DFT results

Q: What does DFT-PBEsol give for Ga6AlN2P5 in #8?
A: The CBM effective mass is 0.30 mₑ.

Task: estimate the DFT-PBEsol result for MnFe2In3 in P4/mmm (remark: not the ground state).
Answer: lowest ω_opt(Γ) (< 0 if imaginary) 72.88 cm⁻¹

Task: estimate the r2SCAN+D3(BJ) result for ZnIrF6 (zinc iridium fluoride) in #148.
Answer: calculated bandgap energy 0.5 eV

Task: estimate the BEEF-vdW result for RbCuGeF6 in #149.
Answer: CBM effective mass 0.69 mₑ

Task: estimate the r2SCAN+rVV10 result for Rh5CuAl6 in Cmmm.
Answer: atomic volume 13 Å3/atom

Task: estimate the MN12-SX result for GePtS3Se in #6.
Answer: calculated lowest direct band-gap energy E_dir 1.597 eV

Q: What does MACE-MPA-0 (machine-learned potential) give for Cs4HfO4 (cesium hafnium oxide) in #12?
A: The atomic volume is 28 Å3/atom.

Q: What does DFT-PBEsol give for CdZn6Se7 in R3m (+0.75% biaxial strain in the (0001) plane)?
A: The hole eff. mass (directional harmonic avg.) is 0.329 mₑ, the E_strain is 0.961 meV atom⁻¹ and the mean in-plane stress σ∥ (positive = tensile) is 0.880 GPa.

Q: What does DFT-r2SCAN give for Ca2BiSbO6 in R-3?
A: The calculated bandgap energy is 3.1 eV.

Task: estimate the DFT-r2SCAN result for LaCoNb2O7Br in #123.
Answer: D(E) averaged from about 0.4 eV below to about 0.4 eV above EF 0.240 states/eV per atom, spin polarization near the Fermi level -96.45 % and maximum local spin moment 2.638 μ_B

Task: estimate the HISS+SOC result for intermetallic Ta4Ga3Al in #25 (ε_[001] = +0.5%, uniaxial).
Answer: calculated bandgap energy 0.0 eV

Q: What does DFT-PBEsol give for Sc3In2N5 (scandium indium nitride) in #71 (-1.5% biaxial strain parallel to (100)) (remark: without LO-TO splitting)?
A: The ω_max(Γ) is 604 cm⁻¹.

Task: estimate the OFR2 result for rhombohedral LaGaO3 in R-3c.
Answer: CBM effective mass 0.50 mₑ

Q: What does DFT-PBEsol give for Y2RuZnC in P4/mmm (-2% biaxial strain in the (100) plane)?
A: The atomic volume is 18 Å3/atom.

Task: estimate the DFT-r2SCAN result for SrRh2S6 (strontium rhodium sulfide) in #162.
Answer: a 6.676 Å, c-axis lattice parameter 4.665 Å, ρ 4.480 g/cm^3 and average distance from each atom to its closest neighbor 2.413 Å

Task: estimate the DFT-r2SCAN result for Cu2GeAs2 in I-42d (on the lattice of Cu2GeP2).
Answer: D(E) averaged from about 0.2 eV below to about 0.2 eV above EF 0.039 states/eV per atom